First-principles data

HSE gives ruthenium(VIII) oxide (RuO4) in #15 a computed direct gap Eg^dir of 3.72 eV.
r2SCAN+rVV10 gives PdSi2O6 in #12 a computed direct gap Eg^dir of 1.49 eV.